First-principles data

At the CCSD(T)//ωB97X-D3(BJ) level, dissociative electron attachment to gas-phase Ga(allyl) yielding allyl⁻ and Ga (remark: not checked against measurements) shows a thermodynamic threshold energy at 0 K of 1.80 eV.

According to r2SCAN-D4//ωB97X-D3(BJ), the gas-phase ion-pair formation e⁻ + GaMe(NMe2) → GaMe⁺ + NMe2⁻ + e⁻ (remark: not checked against measurements) has a thermodynamic threshold energy at 0 K of 8.91 eV.

At the PBE0-D3(BJ)//ωB97X-D3(BJ) level, the gas-phase dissociative electron attachment e⁻ + HiPr-fmd → iPr-fmd⁻ + H (parent molecule: N,N'-diisopropylformamidine) (remark: not checked against measurements) shows a thermodynamic threshold energy at 0 K of 2.09 eV.

At the CCSD(T)//ωB97X-D3(BJ) level, CHFCN⁺ formation from gas-phase CHF2CN (e⁻ + CHF2CN → CHFCN⁺ + F + 2e⁻) (parent molecule: difluoroacetonitrile) shows a thermodynamic threshold energy at 0 K of 14.39 eV.

At the r2SCAN-D4//ωB97X-D3(BJ) level, the gas-phase dissociative ionization e⁻ + HfBr(NMe2)2 → Hf(NMe2)2⁺ + Br + 2 e⁻ (remark: not checked against measurements) shows a thermodynamic threshold energy at 0 K of 10.39 eV.

At the B2GP-PLYP-D3(BJ)//ωB97X-D3(BJ) level, the gas-phase ion-pair dissociation e⁻ + MoBr2(CO)3 → MoBr(CO)3⁺ + Br⁻ + e⁻ (remark: not checked against measurements; a ground state's spin is unsure) shows a thermodynamic threshold energy at 0 K of 7.84 eV.

At the PBE0-D3(BJ)//ωB97X-D3(BJ) level, the gas-phase dissociative ionization e⁻ + Ir(C5Me5)(cod) → Ir(C5Me5)⁺ + cod + 2 e⁻ (cod: 1,5-cyclooctadiene) (remark: not checked against measurements) shows a thermodynamic threshold energy at 0 K of 10.92 eV.

At the CCSD(T)//ωB97X-D3(BJ) level, the gas-phase DEA reaction TeHF + e⁻ → TeH⁻ + F (remark: not checked against measurements) shows a thermodynamic threshold energy at 0 K of 1.41 eV.

According to B2GP-PLYP-D3(BJ)//ωB97X-D3(BJ), the Ge(NH2)2 + Cl⁻ channel of DEA to gaseous GeCl(NH2)2 (remark: not checked against measurements) has a thermodynamic threshold energy at 0 K of -1.52 eV.

According to PBE0-D3(BJ)//ωB97X-D3(BJ), the gas-phase dissociative ionization e⁻ + NbO2Br → NbO2⁺ + Br + 2 e⁻ (remark: not checked against measurements) has a thermodynamic threshold energy at 0 K of 11.94 eV.

At the B2GP-PLYP-D3(BJ)//ωB97X-D3(BJ) level, the gas-phase ion-pair dissociation e⁻ + GaClI → GaCl⁺ + I⁻ + e⁻ (remark: not checked against measurements) shows a thermodynamic threshold energy at 0 K of 7.88 eV.

At the PBE0-D3(BJ)//ωB97X-D3(BJ) level, the gas-phase dissociative ionization e⁻ + Te(CF3) → Te⁺ + CF3 + 2 e⁻ (remark: not checked against measurements) shows a thermodynamic threshold energy at 0 K of 11.10 eV.

According to ωB97M-V//ωB97X-D3(BJ), the gas-phase dissociative ionization e⁻ + GeH3(OiPr) → GeH2(OiPr)⁺ + H + 2 e⁻ (remark: not checked against measurements) has a thermodynamic threshold energy at 0 K of 10.52 eV.

At the ωB97M-V//ωB97X-D3(BJ) level, the gas-phase dissociative ionization e⁻ + 1,2,4,5-C6H2F4 → C6HF4⁺ (SMILES Fc1[c]c(F)c(F)cc1F) + H + 2 e⁻ (parent molecule: 1,2,4,5-tetrafluorobenzene) (remark: a ground state's spin is unsure; spin-contaminated) shows a thermodynamic threshold energy at 0 K of 14.43 eV.

At the PBE0-D3(BJ)//ωB97X-D3(BJ) level, the gas-phase dissociative ionization e⁻ + V(O)Me3 → VMe3 + O⁺ + 2 e⁻ (remark: not checked against measurements) shows a thermodynamic threshold energy at 0 K of 20.15 eV.

According to ωB97M-V//ωB97X-D3(BJ), AsCl⁺ formation from gas-phase AsCl2 (e⁻ + AsCl2 → AsCl⁺ + Cl + 2e⁻) (remark: not checked against measurements) has a thermodynamic threshold energy at 0 K of 12.05 eV.

At the PBE0-D3(BJ)//ωB97X-D3(BJ) level, the gas-phase dissociative electron attachment e⁻ + BMe2(OMe) → BMe(OMe)⁻ + CH3 (remark: not checked against measurements) shows a thermodynamic threshold energy at 0 K of 4.22 eV.

According to B2GP-PLYP-D3(BJ)//ωB97X-D3(BJ), the gas-phase dissociative ionization e⁻ + PtCl(CO)2 → PtCl(CO)⁺ + CO + 2 e⁻ (remark: not checked against measurements) has a thermodynamic threshold energy at 0 K of 10.92 eV.

At the ωB97M-V//ωB97X-D3(BJ) level, the gas-phase ion-pair dissociation e⁻ + C2F5CN → CF3CFCN⁺ + F⁻ + e⁻ (parent molecule: pentafluoropropionitrile) (remark: not checked against measurements) shows a thermodynamic threshold energy at 0 K of 11.40 eV.

At the ωB97M-V//ωB97X-D3(BJ) level, the gas-phase dissociative electron attachment e⁻ + EtCpH → C6H7 (SMILES [CH2]C1=CC=CC1) + CH3⁻ (parent molecule: 1-ethylcyclopentadiene) (remark: not checked against measurements) shows a thermodynamic threshold energy at 0 K of 2.91 eV.

At the ωB97M-V//ωB97X-D3(BJ) level, the gas-phase dissociative electron attachment e⁻ + InMe2(NH3) → InMe(NH3) + CH3⁻ (remark: not checked against measurements) shows a thermodynamic threshold energy at 0 K of 1.24 eV.

At the B2GP-PLYP-D3(BJ)//ωB97X-D3(BJ) level, the gas-phase ion-pair formation e⁻ + VMe4 → VMe3⁺ (rearranged) + CH3⁻ + e⁻ (remark: not checked against measurements) shows a thermodynamic threshold energy at 0 K of 8.88 eV.

At the r2SCAN-D4//ωB97X-D3(BJ) level, the gas-phase dissociative electron attachment e⁻ + WCp(CO)2 → WCp(CO)⁻ + CO (remark: not checked against measurements; a ground state's spin is unsure) shows a thermodynamic threshold energy at 0 K of 1.56 eV.

According to ωB97M-V//ωB97X-D3(BJ), CF3CF2CF2CF2CF2CF2⁺ formation from gas-phase C6F14 (e⁻ + C6F14 → CF3CF2CF2CF2CF2CF2⁺ + F + 2e⁻) (parent molecule: perfluorohexane) has a thermodynamic threshold energy at 0 K of 14.13 eV.